F5 Fr2 Zn1 (P4/mmm, No. 123), uniaxially strained by -2% along [110] / PET-MAD-S 1.6 (machine-learned potential) / V/N 20.3 Å^3/atom
Te2 Zr1 (R-3m, No. 166) / HSE06+D3(BJ) (remark: without LO-TO splitting) / ω_max(Γ) 234 cm^-1
Cu1 Sn1 Y1 (P4/nmm, No. 129) / DFT-LDA / formation energy per atom -0.63 eV per atom
Zr2P2O (C2/m) / HSE06 hybrid DFT / V/N 18.7 Å^3/atom
Pd1 Pt1 Ru1 Ti1 (Pmmm, No. 47) / DFT (PBEsol) (remark: without LO-TO splitting) / ω_max(Γ) 227 cm^-1
Cs1 F4 K1 O2 W1 (Cm, No. 8), ε_biax = -1.5% in the (001) plane / HSE06 hybrid DFT / calculated smallest valence-to-conduction band gap at the same k-point 4.560 eV
Rh1 V1 (P2/m, No. 10), ε_biax = +2% in the (001) plane / vdW-DF3-opt2 / DOS within ~0.2 eV of EF 0.794 states/eV per atom / strain energy Es 14.03 meV/atom / mean biaxial stress (tension positive) 7.873 GPa
Ca2WO5 (C2/c) / DFT (PBEsol) / mean distance between the calcium site and the 6 closest atoms 2.386 Å